Simulation summary

Q: What does PBEsol give for Sc on Hf's site in a stack of monoclinic HfO2(010) between Mo(110) electrodes with 5.6 more O per nm² (3.2 Å from the electrode's outer plane at interface 1, in the monoclinic HfO2, at a site bonded to 7 O, 9.4×10¹³ per cm²) (remark: one site in one model; not checked against measurements)?
A: The formation energy at the electrode's Fermi level (against hcp Sc and hcp Hf) is -0.23 eV.

Task: estimate the HSE06 on r2SCAN geometries result for a Ga atom (bonded to 4 O; 3.34 Å from the defect) at interstitial H (charge -1; as H on metal; nearest metals Ga at 1.6 Å, Zn at 2.1 Å, In at 2.8 Å, Zn at 3.0 Å and Zn at 3.2 Å) in a-InGaZnO (In:Ga:Zn = 1:2:1) (remark: such values missed their lab check; a learned potential made the glass; usually not the lowest form at this charge).
Answer: quadrupole coupling C_Q of ⁷¹Ga 11.2 MHz

Task: estimate the HSE06 on r2SCAN+rVV10 geometries result for polar orthorhombic (Pca21) Hf0.5Zr0.5O2 with N on 3.12% of the anion sites and compensating vacancies on 1.56% of the O sites ((111) epitaxial film, -2% biaxial strain, alloy modeled by one Hf16Zr16O61N2 SQS, polarization reversal of 32 formula units along the lowest path found without constraints) (remark: not checked against measurements).
Answer: switching barrier 29.7 meV per formula unit

Q: What does HSE06 on r2SCAN geometries give for an O atom (bonded to 2 Ga and 1 Zn; 3.88 Å from the defect) at an O vacancy holding one H (charge -1; as H on metal; the missing O was bonded to 1 Ga and 3 Zn; nearest metals Zn at 1.7 Å, Zn at 1.9 Å, Ga at 2.2 Å, Zn at 2.6 Å and Ga at 3.2 Å) in amorphous gallium-zinc oxide (1:1 Ga:Zn) (remark: such values missed their lab check; a learned potential made the glass; metals trap two of the electrons)?
A: The quadrupole coupling C_Q of ¹⁷O is -4.06 MHz.

Task: estimate the LDA result for monoclinic Hf0.5Zr0.5O2 (P21/c) alloyed with Al and P at 3.12% and 3.12% of the metal sites, respectively (cell and ions relaxed to zero stress, single Hf15Zr15AlPO64 SQS cell) (remark: not checked against measurements).
Answer: calculated band gap (counting any defect levels) 3.67 eV

Q: What does HSE06 ΔSCF on r2SCAN geometries give for an O atom (neighbours Ga at 1.91 Å (which has 4 O), Zn at 1.98 Å (4 O), Zn at 2.12 Å (4 O), Zn at 2.13 Å (5 O); 2.46 Å from the defect) at an O vacancy (charge +2; the missing O was bonded to 1 In, 1 Ga and 2 Zn; nearest metals Zn at 1.5 Å, Ga at 2.3 Å, In at 2.4 Å, Ga at 3.2 Å and Zn at 3.3 Å) in a-InGaZnO4 at a low density of 5.53 g/cm³ (remark: not checked against measurements; a learned potential made the glass; without the cell's charged background, about 0.2 eV higher per unit of positive charge)?
A: The core-level O 1s binding-energy shift (relative to its element's mean in the defect-free film) is 0.31 eV.

Q: What does DD-PBE0 on HSE06 geometries give for the carbon-magnesium pair (C_O–Mg_Al) in alpha-Al2O3 (No. 167) (charge -1, spin 1, about C1 symmetry, nucleus: Mg with 5 O at 1.93 to 2.17 Å and 1 C at 2.20 Å, part of the defect, 2.2 Å from the atom with the most spin)?
A: The quadrupole coupling eQVzz/h of ²⁵Mg is 5.32 MHz and the net spin on the atom (in its Voronoi cell) is 0.058 electrons.

Q: What does LAK on r2SCAN geometries give for a Zn atom (bonded to 4 O; 3.77 Å from the defect) at an O vacancy holding one H (charge +1; as H on metal; the missing O was bonded to 1 Ga and 2 Zn; nearest metals Zn at 1.8 Å, Ga at 1.8 Å, Ga at 2.8 Å, Zn at 2.9 Å and Zn at 3.4 Å) in a-InGaZnO (In:Ga:Zn = 1:3:6) (remark: such values missed their lab check; a learned potential made the glass)?
A: The quadrupole coupling C_Q of ⁶⁷Zn is -18.9 MHz.

Q: What does RPBE on r2SCAN geometries give for an iridium atom occupying a carbon lattice site (Ir_C) in cubic ZrC (No. 225) (remark: not checked against measurements)?
A: The solution energy (against bulk Ir and diamond) is 4.79 eV.

Task: estimate the B2GP-PLYP-D3(BJ)//ωB97X-D3(BJ) result for the gas-phase dissociative electron attachment e⁻ + La(NEtMe)2(OH) → La(NEtMe)2 + OH⁻ (remark: not checked against measurements).
Answer: thermochemical threshold energy at 0 K 3.49 eV

Task: estimate the r2SCAN result for Ir diffusion in bulk fcc Rh (remark: this method missed its lab check).
Answer: activation energy including any defect formation 4.07 eV

Q: What does r2SCAN give for Zr on La's site next to interstitial O in hexagonal La2O3 (P-3m1) (charge -1, atom: Zr with 5 O at 1.94 to 2.24 Å, part of the defect)?
A: The Bader charge of Zr (ground state) is 2.53 e.

Task: estimate the r2SCAN result for a bismuth atom occupying a zinc lattice site (Bi_Zn) in cubic ZnSe.
Answer: distance from the Bi atom to its nearest neighbour, Se (charge 0) 2.73 Å and displacement of the Bi atom from the lattice site (charge 0) 0.81 Å

Q: What does PBEsol on rescaled r2SCAN geometries give for the B-O interstitial pair in cubic Mo (No. 229) (supercell size: 108 sites) (remark: not checked against measurements; the interaction reaches far, so further shells and periodic images may matter)?
A: The binding energy (of the most stable configuration found, positive if they attract) is 0.513 eV.

Q: What does binary-encounter-Bethe (BEB) theory on G0W0 levels//ωB97X-D3(BJ) give for gaseous MoCl(CO) (name: carbonylchloromolybdenum) (remark: not checked against measurements)?
A: The total electron-impact ionization cross section at 10 eV is 0.351 Å², the total electron-impact ionization cross section at 12 eV is 1.26 Å², the total electron-impact ionization cross section at 15 eV is 3.15 Å², the total electron-impact ionization cross section at 20 eV is 5.86 Å², the total electron-impact ionization cross section at 30 eV is 9.45 Å² and the total electron-impact ionization cross section at 50 eV is 12.1 Å².

Q: What does optB86b-vdW give for a parallel bilayer van der Waals heterostructure of PtS2 on HfS2 undergoing interlayer sliding from AbC AbC to AbC BcA (anion positions in capital letters, lowest plane first, strained to remove the lattice mismatch) (remark: not checked against measurements; this method probably binds layers somewhat too strongly)?
A: The interlayer binding energy (in AbC AbC stacking) is 23.16 meV/Å², the sliding barrier (out of AbC AbC stacking) is 33.84 meV per unit cell, the sliding barrier per area (out of AbC AbC stacking) is 3.055 meV/Å² and the sliding barrier (out of AbC BcA stacking) is 6.08 meV per unit cell.

Q: What does PBEsol give for adsorbed atomic P on the (111) surface of Cu (Fm-3m) (unreconstructed, with the B step (close-packed, with a triangular microfacet), on the vicinal (332) surface with terraces 11.7 Å wide, one P per 7.6 Å of step, with P at the step, bonded to 1 Cu of the step's edge, 1 Cu of the terrace and 2 Cu of the step's foot) (remark: not checked against measurements; on a coarse k-mesh; may be a saddle)?
A: The energy above its best site at the step is 0.46 eV.

Q: What does HSE06-D3(BJ) on r2SCAN+rVV10 geometries give for a 5-layer MoSe2 with stacking sequence AbA-BcB-AbA-BcB-CaC (bottom-up stacking notation, uppercase anions) (remark: not checked against measurements)?
A: The electrostatic potential step (vacuum above minus below) is -94.8 mV and the out-of-plane 2D polarization (positive upward) is -0.839 pC/m.

Task: estimate the r2SCAN result for the boron-vacancy pair (B_Si–Va_Si) in zinc-blende Si0.5Ge0.5 (ordered alloy, total magnetic moment 1 μB for q = 0 and 2 μB for q = -1) (remark: the spin is unsure; this method missed its lab check).
Answer: transition level above valence band (0/-1) 0.24 eV and transition level below conduction band (0/-1) 0.53 eV

Task: estimate the transition-state theory on HSE06-D3(BJ)//r2SCAN+rVV10 result for the etch step (*N)2(*NH)SiF + HF(g) + MeOH(g) → (*N)2SiF2···*NH2 + CH3OH(g) (HF adding across the Si-N back bond (to *NH), with MeOH as the proton's relay) on NH2/NH-terminated β-Si3N4(0001) (6.0 NH2/nm², 6.0 NH/nm²) (1.50 nm² surface cell) (remark: r2SCAN+rVV10 missed its lab check on barriers; a higher saddle may lie on the way; the products lie above the transition state).
Answer: log10 of the rate constant of crossing the barrier in s⁻¹ (from the adsorbed state, 25 °C) -10.2, log10 of the rate constant of crossing the barrier in s⁻¹ (from the adsorbed state, 250 °C) -0.7 and log10 of the rate constant of crossing the barrier in s⁻¹ (from the adsorbed state, 600 °C) 4.3

Task: estimate the HSE06 result for Zr substituting for Si near the interface of orthorhombic-phase Hf0.5Zr0.5O2(100) on amorphous SiO2 (4-coordinated site (all O) in amorphous SiO2, 1.1 Å away from interface 1) (remark: one site in one model; a metastable level; involves a charge at which the stack's own anions bond to each other; this method missed its lab check; includes rebonding).
Answer: vertical level above valence band of orthorhombic Hf0.5Zr0.5O2 (charge +2 to +1) 5.42 eV, relaxation energy after the vertical transition (charge +2 to +1) 3.55 eV and mass-weighted displacement ΔQ between the charge states (+2/+1) 5.2 amu^½ Å

Q: What does r2SCAN on HSE06 geometries give for Ta on Ga's site in zinc-blende GaAs (F-43m) (charge 0, spin 1, about Td symmetry, nucleus: Ga with 4 As at 2.45 Å, 8.03 Å from the atom with the most spin, mean of 12 alike) (remark: the isotropic part lacks core polarization; in a test radical the isotropic part was over 25% off the all-electron value)?
A: The isotropic ⁶⁹Ga hyperfine coupling a is 3.67 MHz and the axial ⁶⁹Ga hyperfine coupling b (A∥ = a + 2b) is 0.16 MHz.

Q: What does ωB97M-V//r2SCAN+rVV10 give for AlMe2(OiPr) adsorbed on GaN(0001), with OH on three in four of the top Ga atoms and H2O on the rest (coverage 0.95 per nm², intact) (remark: not checked against measurements; the slab has an unscreened polarization field; counts from the monomer, though the vapour can be largely dimers; the surface is metastable, as it has a lower form; at best metastable, as a reacted form is lower in r2SCAN+rVV10)?
A: The adsorption energy (negative if bound) is -2.11 eV.

Task: estimate the r2SCAN with a full core hole result for an O atom (neighbours Zn at 1.94 Å (which has 4 O), Zn at 2.03 Å (4 O), In at 2.10 Å (6 O), Zn at 2.13 Å (4 O)) in amorphous In-Ga-Zn oxide (In:Ga:Zn = 2:1:3) (defect-free, quenched sample 2, 1 eV broadening, energy scale calibrated to ZnO's measured peak) (remark: not checked against measurements; a learned potential made the glass).
Answer: peak cross-section of the O K-edge absorption (the only peak) 1.11 Mb